(1 0 0)-oriented Al2Ga3InN6 surface [C2, monoclinic], thickness t = 14.4 Å / optPBE-vdW (remark: doubtful: it includes the strain energy of another functional's geometry) / surface energy: 2.13 J/m²
(0001)-oriented Fe9Pd2Pt surface [P-3m1, trigonal], thickness t = 6.4 Å / PBEsol+SOC / surface energy: 2.21 J/m²
(11-20)-oriented O3PbSn surface [R-3c, rhombohedral], thickness t = 11.6 Å / r2SCAN+rVV10 / surface energy: 1.46 J/m²
(1 0 0)-oriented Co3FeSc4 surface [I4/mmm, tetragonal], thickness t = 10.8 Å / r²SCAN / surface energy: 1.48 J/m²
(1 0 0)-oriented Ni2Pd5 surface [I4/mmm, tetragonal], thickness t = 6.7 Å / LDA (remark: doubtful: it includes the strain energy of another functional's geometry) / surface energy: 2.41 J/m²
(1 0 1)-oriented GaGe2V5 surface [I4/mcm, tetragonal], thickness t = 6.4 Å / GGA-PBEsol / surface energy: 2.32 J/m²
PdAuIn2 [P4/mmm], (110) surface, 4.7 Å film / r2SCAN+SOC (remark: doubtful: it includes the strain energy of another functional's geometry) / surface energy: 0.58 J/m²
(10-11)-oriented HfO6Pt2 surface [P-31m, trigonal], thickness t = 12.5 Å / vdW-DF3-opt2 (remark: doubtful: it includes the strain energy of another functional's geometry) / surface energy: 1.70 J/m²
KHBr2 [I4/mcm], (100) surface, 7.3 Å film / HISS+SOC (remark: doubtful: it includes the strain energy of another functional's geometry) / surface energy: 0.03 J/m²
(11-20)-oriented IrPd5 surface [P-6m2, hexagonal], thickness t = 8.2 Å / vdW-DF3-opt2 (remark: doubtful: it includes the strain energy of another functional's geometry) / surface energy: 2.12 J/m²
Hf5Te4 [I4/m], (110) surface, 15.0 Å film / PET-MAD-S 1.6 (machine-learned potential) / surface energy: 0.54 J/m²
(1 0 0)-oriented AgAu4Pd4 surface [I4/mmm, tetragonal], thickness t = 4.2 Å / PET-MAD-S 1.6 (machine-learned potential) / surface energy: 1.47 J/m²
(0 1 0)-oriented CoV5 surface [Cmmm, orthorhombic], thickness t = 6.1 Å / LDA (remark: doubtful: it includes the strain energy of another functional's geometry) / surface energy: 3.49 J/m²
(0 0 1)-oriented IrV11 surface [Immm, orthorhombic], thickness t = 18.7 Å / GGA-PBEsol / surface energy: 2.99 J/m²
(10-10)-oriented BiCaCu surface [P-62m, hexagonal], thickness t = 12.4 Å / HISS (remark: doubtful: it includes the strain energy of another functional's geometry) / surface energy: 0.71 J/m²
(1 1 0)-oriented zinc-blende BP surface, thickness t = 4.8 Å / r²SCAN / surface energy: 2.14 J/m²
SnTe2 [Pa-3], (110) surface, 10.6 Å film / LDA (remark: doubtful: it includes the strain energy of another functional's geometry) / surface energy: 0.28 J/m²
(1 1 0)-oriented Al4Ni3Ru surface [P4/mmm, tetragonal], thickness t = 10.4 Å / N12 (remark: doubtful: it includes the strain energy of another functional's geometry) / surface energy: 2.05 J/m²
MgRhSb [F-43m], (110) surface, 13.1 Å film / PET-OMat-S (machine-learned potential) / surface energy: 0.88 J/m²
Zr3Sn [Cmcm], (001) surface, 7.7 Å film / GGA-PBEsol / surface energy: 1.63 J/m²
CrAl [P4/nmm], (001) surface, 11.6 Å film / PET-OMat-S (machine-learned potential) / surface energy: 1.10 J/m²
SnSi3CGe3 [Amm2], (010) surface, 20.6 Å film / HSE (remark: doubtful: it includes the strain energy of another functional's geometry) / surface energy: 0.43 J/m²
Cd4HgTe5 [I-4m2], (100) surface, 9.2 Å film / BEEF-vdW (remark: doubtful: it includes the strain energy of another functional's geometry) / surface energy: 0.22 J/m²
PtAg [P-3m1], (10-11) surface, 9.3 Å film / LDA (remark: doubtful: it includes the strain energy of another functional's geometry) / surface energy: 2.06 J/m²